Calculated properties

shandite-type Pd₃Tl₂S₂ by LAK => electronic density of states near the Fermi level (within about 0.4 eV) 0.513 states/eV per atom
Hf₃Pt in Pm3̄n by DFT-r2SCAN => electronic density of states near the Fermi level (within about 0.4 eV) 0.999 states/eV per atom
ZrCu₆Ga₆ in C2/m, neutral V_Ga (site 3 of 3), 26-atom simulation cell by DFT-PBEsol => electronic density of states near the Fermi level (within about 0.4 eV) 0.312 states/eV per atom
LaPdSi in P2₁3, Sr_La, sublattice concentration 1/8 by r2SCAN+SOC => electronic density of states near the Fermi level (within about 0.4 eV) 0.503 states/eV per atom
Au₂Cu₁₃ in P1̄, Li_Au, sublattice concentration 1/4 by DFT-HSE06 => electronic density of states near the Fermi level (within about 0.4 eV) 0.235 states/eV per atom
NbIr in P4/mmm by optB88-vdW => electronic density of states near the Fermi level (within about 0.4 eV) 0.859 states/eV per atom
NbW₂MoB₄ in Amm2, neutral V_B (site 1 of 3), 24-atom simulation cell by DFT-r2SCAN (remark: doubtful: the average over energy may be far from the value at the Fermi level itself, and can even change the other way) => electronic density of states near the Fermi level (within about 0.4 eV) 0.373 states/eV per atom
Zr₂NbSi₂ in P4/mbm, neutral Nb_Zr, 30-atom simulation cell by DFT-PBEsol => electronic density of states near the Fermi level (within about 0.4 eV) 0.461 states/eV per atom
MnAu₂ in Pnma, neutral Heᵢ, 24-atom simulation cell by DFT-PBEsol => electronic density of states near the Fermi level (within about 0.4 eV) 0.511 states/eV per atom, spin polarization ratio near the Fermi energy 0.96 %, net spin magnetic moment per cell 0.155 Bohr magnetons, highest spin moment of any atom 3.923 Bohr magnetons
CuAu-type LiBi by SCAN => electronic density of states near the Fermi level (within about 0.4 eV) 0.318 states/eV per atom
Sc₃Cu₂Al₇ in C2/m, neutral V_Al (6-fold site), 36-atom simulation cell by DFT-r2SCAN => electronic density of states near the Fermi level (within about 0.4 eV) 0.447 states/eV per atom
La8As3P3N in R-3m, Se substituting for P, 1 in 6 by r2SCAN+D3(BJ)-ATM => electronic density of states near the Fermi level (within about 0.4 eV) 0.563 states/eV per atom
In3Al5P6Sb2 in Cm, neutral Al vacancy (site 5 of 5), 48-atom cell by r2SCAN+D4+SOC => electronic density of states near the Fermi level (within about 0.4 eV) 0.184 states/eV per atom
Ti₂RuFe₂IrZnGa in I2₁2₁2₁ by OFR2 => electronic density of states near the Fermi level (within about 0.4 eV) 0.795 states/eV per atom, spin polarization ratio near the Fermi energy -56.57 %, highest spin moment of any atom 1.445 Bohr magnetons
Y3Zn2Si4 in C2/m, neutral Y interstitial, 27-atom cell by HISS => electronic density of states near the Fermi level (within about 0.4 eV) 0.271 states/eV per atom
HfZrNbN₃ in P6̄m2, W_Hf, sublattice concentration 1/8 by r2SCAN+SOC => electronic density of states near the Fermi level (within about 0.4 eV) 0.269 states/eV per atom
MoAl₅ in R3̄c, Cd_Mo, sublattice concentration 1/8 by rev-vdW-DF2 => electronic density of states near the Fermi level (within about 0.4 eV) 0.329 states/eV per atom
Sc3BiC in R-3m by optB88-vdW => electronic density of states near the Fermi level (within about 0.4 eV) 0.713 states/eV per atom
Hf₂NiCu₃Al₂ in P3m1 by DFT-PBEsol => electronic density of states near the Fermi level (within about 0.4 eV) 0.434 states/eV per atom
Sc₂SeS in P6₃/mmc by DFT-HSE06 => electronic density of states near the Fermi level (within about 0.4 eV) 0.297 states/eV per atom
IrNi₅ in Amm2 by DFT-PBEsol => electronic density of states near the Fermi level (within about 0.4 eV) 1.631 states/eV per atom, spin polarization ratio near the Fermi energy -43.82 %, highest spin moment of any atom 0.750 Bohr magnetons
CaAu₂Ge₂ in I4/mmm, neutral Hᵢ, 25-atom simulation cell by DFT-r2SCAN => electronic density of states near the Fermi level (within about 0.4 eV) 0.295 states/eV per atom
MgSc₂InN in P4/mmm by DFT-r2SCAN => electronic density of states near the Fermi level (within about 0.4 eV) 0.199 states/eV per atom
V₆Mo₅Ir in Immm by DFT-PBEsol => electronic density of states near the Fermi level (within about 0.4 eV) 0.596 states/eV per atom